{"compound": "cubic Ni2ZnGe", "space_group": "Fm-3m", "method": "r2SCAN + Boltzmann transport", "remark": "this method missed its lab check", "intrinsic (phonon-limited) resistivity ρ at 295 K [μΩ cm]": 14.2, "intrinsic (phonon-limited) resistivity ρ at 373 K [μΩ cm]": 18.1}
{"compound": "the gas-phase abstraction Si(CH3)4 + Cl → Si(CH2)(CH3)3 + HCl", "method": "PW6B95-D3(BJ)//ωB97X-D3(BJ)", "remark": "the same calculation in ωB97M-V missed its lab check on activation energies; the saddle lies below the separated products", "enthalpic barrier at 298 K from infinitely separated reactants along the doublet reaction path [kJ mol⁻¹]": -25.2}
{"compound": "cleavage of the In–As bond by HF in water for the In(OH)2(H2O)-AsH2 cluster model of InAs", "system": "6 additional explicit H₂O, etchant at 1 mol L⁻¹, path starting with binding of the new group at the metal center", "method": "ωB97M-V/SMD//B3LYP-D4", "remark": "this method missed its lab check; the metal has fewer neighbors than in many solids, so may react far more easily than its film; the metal may hold too few waters; ωB97M-V's barriers on metals are below measured ones", "gas-phase electronic contribution to the activation free energy at 25 °C [kJ mol⁻¹]": 133.5, "continuum solvation contribution to ΔG‡ at 25 °C [kJ mol⁻¹]": -31.2, "contribution of the zero-point energy change to the free energy of activation at 25 °C [kJ mol⁻¹]": -13.8, "ΔH_therm contribution to ΔG‡(25 °C) [kJ mol⁻¹]": -2.7, "entropy term (-TΔS) of the free energy barrier at 25 °C [kJ mol⁻¹]": 6.6}
{"compound": "cubic BAs", "space_group": "F-43m", "system": "Pt interstitial", "method": "DD-RSH-CAM", "remark": "a lower state may be missing; spin-orbit coupling matters here, and is left out; less sure for a partly filled d or f shell; this method missed its lab check", "donor level (+/0) above E_v [eV]": 0.26, "donor level (+/0) below E_c [eV]": 1.53}
{"compound": "adsorbed TaCl5 on bare Ni(111)", "system": "1.20 intact molecules per nm²", "method": "vdW-DF2", "d_min(Ta_ads-Ni_surf) [Å]": 2.41}
{"compound": "Ti–O bond cleavage in Ti(OH)3-OTi(OH)3 (a cluster model of TiO2) by OH⁻ in aqueous solution", "system": "2 more waters included explicitly, 1 mol dm⁻³ etchant, proceeds by hydrolysis", "method": "ωB97M-V/SMD//B3LYP-D4", "remark": "this method missed its lab check; the metal has fewer neighbors than in many solids, so may react far more easily than its film; the metal may hold too few waters; ωB97M-V's barriers on metals are below measured ones; forms with a further bridge, which can be much lower, were left out", "gas-phase electronic contribution to the activation free energy at 25 °C [kJ mol⁻¹]": 76.8, "continuum solvation contribution to ΔG‡ at 25 °C [kJ mol⁻¹]": -32.1, "contribution of the zero-point energy change to the free energy of activation at 25 °C [kJ mol⁻¹]": -7.7, "ΔH_therm contribution to ΔG‡(25 °C) [kJ mol⁻¹]": 0.2, "entropy term (-TΔS) of the free energy barrier at 25 °C [kJ mol⁻¹]": -0.1}
{"compound": "alpha-quartz SiO2", "space_group": "P3221", "system": "Hf substitutional on Si adjacent to a Zr substitutional on Si, charge +1, spin 1/2, about C1 symmetry, nucleus: Zr with 6 O at 1.90 to 2.82 Å, part of the defect, 2.19 Å from the atom with the most spin", "method": "r2SCAN on HSE06 geometries", "remark": "the isotropic part is numerically unsure by about 3 MHz; the isotropic part lacks core polarization; in a test radical the isotropic part was over 25% off the all-electron value", "isotropic hyperfine parameter a for zirconium-91 [MHz]": 17.5}
{"compound": "gaseous Zr(OMe)3(OSiMe3)", "system": "name: trimethoxo(trimethylsiloxo)zirconium", "method": "G0W0@ωB97X-D3(BJ)//ωB97X-D3(BJ)", "remark": "not checked against measurements", "E_B of occupied level 19 (numbered from the HOMO, degenerate levels grouped) [eV]": 29.7, "E_B of occupied level 20 (numbered from the HOMO, degenerate levels grouped) [eV]": 37.1}
{"compound": "tetragonal GaAlSb2", "space_group": "P-4m2", "system": "Ge substitutional on Ga, ordered alloy", "method": "G0W0@r2SCAN + r2SCAN+rVV10 relaxation energies", "remark": "not converged with the cell's size; spin-orbit coupling matters here, and is left out; not checked against measurements", "donor level (+/0) above E_v [eV]": 1.10}
{"compound": "rs-GaN with 37.5 cation% Mg and 12.5 cation% W", "system": "no applied stress, one SQS realization with cell contents Ga24Mg18W6N48", "method": "DFT-LDA", "remark": "not checked against measurements", "unit-cell dimension a [Å]": 4.259}
{"compound": "amorphous In-Ga-Zn-O (In:Ga:Zn = 5:1:3)", "system": "Zn atom (bonded to 4 O at 1.98 to 2.07 Å), pristine structure from quench run 5", "method": "LAK on r2SCAN geometries", "remark": "such values missed their lab check; a learned potential made the glass; the sign means little, as η is near 1", "nuclear quadrupole coupling constant C_Q of ⁶⁷Zn [MHz]": 18.2}
{"compound": "CF2 adsorbed on the hydroxylated (0001) surface of α-Al2O3 carrying 5.1 terminal and 5.1 bridging OH per nm²", "system": "0.73 intact molecules per nm²", "method": "ωB97M-V//r2SCAN+rVV10", "remark": "not checked against measurements; at best metastable, as a reacted form is lower in r2SCAN+rVV10; a bond of the surface opens", "energy of adsorption, negative when adsorption is favorable [eV]": -0.95}